Simulation summary

When a (100) slab of Ga2SbS4 (I4/m) (3.6 Å thick) is calculated with MACE-MPA-0 (machine-learned potential), the specific surface energy is 0.26 J/m². When the (11-20) surface of Nb2WMoC4 (P3m1) (4.4 Å film) is calculated with PET-OMat-S (machine-learned potential), the specific surface energy is 2.94 J/m². When a (001) slab of Pd8Al (I4/mmm) (3.9 Å thick) is calculated with HSE06 hybrid DFT (remark: doubtful: it includes the strain energy of another functional's geometry), the specific surface energy is 1.52 J/m². We ran MS-B86bl on a (101) slab of Sr4SnP (P4/mmm) (13.1 Å thick) (remark: doubtful: it includes the strain energy of another functional's geometry) and found that its specific surface energy is 0.36 J/m². We ran HSE06 hybrid DFT on a (100) slab of FeCo5Zn2 (I4/mmm) (3.9 Å thick) (remark: doubtful: it includes the strain energy of another functional's geometry) and found that its specific surface energy is 1.64 J/m². We ran SCAN+rVV10 on a (110) slab of ScAuAg (P4/mmm) (9.9 Å thick) (remark: doubtful: it includes the strain energy of another functional's geometry) and found that its specific surface energy is 1.40 J/m². When a (001) slab of Ta5Nb2 (I4/mmm) (11.5 Å thick) is calculated with r²SCAN+SOC (remark: doubtful: it includes the strain energy of another functional's geometry), the specific surface energy is 2.42 J/m². When a (110) slab of LiNi2Si (Fm-3m) (3.9 Å thick) is calculated with HSE06 hybrid DFT (remark: doubtful: it includes the strain energy of another functional's geometry), the specific surface energy is 1.14 J/m².